formula	space group	case	functional	workfunction [eV]	experiment
Fe2CoAl8	C2/m	(4 0 -1)-oriented surface	r²SCAN	3.97	-
Fe5GeSi2	Cmcm	(1 1 1)-oriented surface	r²SCAN	4.47	-
Cs	Im-3m	(411) surface	r²SCAN+rVV10	1.98	Cs (Im-3m): work function = 1.94 eV (approximate, photoelectric threshold)
Ni4Ge3Si	P2_1/m	(1 0 -3)-oriented surface, non-spin-polarized	r²SCAN+rVV10	4.74	-
Sc3GeS2	Immm	(0 1 0)-oriented surface	r²SCAN	3.25	-
Y2Au	Pnma	(1 1 2)-oriented surface	r²SCAN	3.43	-
V3B7	C2/m	(0 0 1)-oriented surface	r²SCAN	6.51	-
TaNiB2	Cmcm	(1 5 1)-oriented surface	r²SCAN	4.50	-
La4YON4	C2/m	(3 1 -2)-oriented surface	r²SCAN+rVV10	1.81	-
Y2Ge2SCl	P4/nmm	(001) surface	r²SCAN	3.12	-
Mg13Cd4Al12	I-43m	(3 1 0)-oriented surface	r²SCAN	3.95	-
Sr2Ni2GeP	P2_1	(1 0 0)-oriented surface, non-spin-polarized	r²SCAN	3.02	-
LiTa3Os4	R-3m	(02-21) surface	r²SCAN	4.08	-
WPt4	I4/m	(1 2 1)-oriented surface	r²SCAN	5.37	-
CoNi2	Cmcm	(001) surface	r²SCAN	5.05	-
PdCu2Be3	P-3m1	(10-12)-oriented surface	r²SCAN	5.04	-
WPt2	Immm	(010) surface	GGA-PBEsol	5.56	-
LuFe4P2	P4_2/mnm	(2 0 1)-oriented surface	r²SCAN	4.05	-
Ti5N2	C2/c	(1 1 2)-oriented surface	r²SCAN	4.07	-
WAs2	C2/m	(1 0 -1)-oriented surface	r²SCAN	5.09	-
Hf2Ni	I4/mcm	(101) surface, no spin	r²SCAN	3.69	-
LaNi4Rh	Cmmm	(0 4 1)-oriented surface	r²SCAN	3.68	-
LiSn4Se4S4	F-43m	(210) surface	r²SCAN	4.77	-
LuWC2	Fd-3m	(1 0 0)-oriented surface	r²SCAN	3.45	-